Li5Ca7Sn11 in Cmcm; DFT-r2SCAN; Ca 3d partial density of states at the Fermi level per eV per Ca atom: 0.21; Sn 5s partial density of states at the Fermi level per eV per Sn atom: 0.018; Sn 5p partial density of states at the Fermi level per eV per Sn atom: 0.42
BaYCuSeS2 in Cmcm, orthorhombic; DFT-r2SCAN; conduction-band density-of-states effective mass: 0.76 m₀; effective density of states in the conduction band at 300 K: 1.6e+19 cm^-3; energy separation to the next conduction band: 0.47 eV; hole effective mass mh*: 0.93 m₀; mh* (DOS): 1.1 m₀; VB effective density of states at 300 K: 3e+19 cm^-3